Crystal	Case	Theory	Remark	Initial-state Zn 1s binding-energy shift (relative to its element's mean in the defect-free film) [eV]	Initial-state Zn 1s binding-energy shift (relative to the same atom without the defect) [eV]
a-Ga-Zn-O (cation ratio Ga:Zn = 1:5)	Zn atom (neighbours O at 1.94, 1.95 and 1.98 Å; H at 1.64 Å; nearest metal Zn at 2.59 Å; 1.64 Å from the defect) at interstitial H (charge -1; as H on metal; nearest metals Zn at 1.6 Å, Zn at 1.7 Å, Zn at 2.4 Å, Zn at 2.4 Å and Zn at 3.0 Å)	DFT-r2SCAN	not checked against measurements; a learned potential made the glass; usually not the lowest form at this charge; without the cell's charged background, about 0.2 eV higher per unit of positive charge; with the core hole its sign may differ	0.54	0.47
a-In-Zn-O (cation ratio In:Zn = 1:2)	Zn atom (bonded to 5 O; 3.14 Å from the defect) at an O vacancy (charge 0; the missing O was bonded to 2 In and 2 Zn; nearest metals Zn at 1.5 Å, Zn at 1.6 Å, In at 2.3 Å, In at 2.6 Å and Zn at 2.9 Å)	DFT-r2SCAN	not checked against measurements; a learned potential made the glass; with the core hole its sign may differ	-0.27	0.04